With r2SCAN+D3(BJ)-ATM, we obtain for tetragonal lithium thioantimonate [I-42m] a calculated E_gap of 2.64 eV.